scandium osmium antimonide (ScOs₂Sb) (space group Fm3̄m)
functional: HSE06 with spin-orbit coupling
bandgap calculated using HSE06 with SOC: 0.00 eV
signed inversion gap at the HSE06 level (positive if normal, negative if inverted): -0.07 eV
topological gap (HSE06): 0.00 eV

BiInTe2 (space group R-3m)
functional: HSE06 with spin-orbit coupling
bandgap calculated using HSE06 with SOC: 0.15 eV
signed inversion gap at the HSE06 level (positive if normal, negative if inverted): 0.65 eV
topological gap (HSE06): 0.00 eV